Calculated properties

According to harmonic transition-state theory on RPBE//rev-vdW-DF2, the reaction Ru(EtCp)(dmpd)* → Ru(dmpd)* + (EtCp)* on Ru(10-15) (dmpd: 2,4-dimethylpentadienyl) (remark: DFT didn't follow the whole path; an earlier saddle may be higher) has a log10(k$_f$/s⁻¹) at 200 °C of 8.7, a log10(k$_f$/s⁻¹) at 300 °C of 9.4, a log10(k$_f$/s⁻¹) at 400 °C of 9.9, a base-10 logarithm of the per-site reverse rate constant in s⁻¹ at 300 °C and unit coverages of -2.8 and a log10 of the reactive uptake coefficient per gas-surface collision at T = 300 °C of 0.0. According to harmonic transition-state theory on r²SCAN+rVV10//rev-vdW-DF2, the surface reaction CHCHCHCHC_ads → CHCHC_ads + C$_2$H$_2$_ads over Mo(321) (remark: the same calculation in rev-vdW-DF2 missed its lab check on barriers) has a log10(k$_f$/s⁻¹) at 200 °C of 5.0, a log10(k$_f$/s⁻¹) at 300 °C of 6.4, a log10(k$_f$/s⁻¹) at 400 °C of 7.4 and a base-10 logarithm of the per-site reverse rate constant in s⁻¹ at 300 °C and unit coverages of 0.2.